formula & case & method & min. d(C–Ru), adsorbate C to surface Ru [Å] & largest adsorption-induced change in C-O bond length [Å] \\
\hline
CO on the 0.25 ML hcp-O (2×2) precovered Ru(0001) surface & coverage 0.99 per nm², intact & r²SCAN+rVV10 & 1.89 & 0.021 \\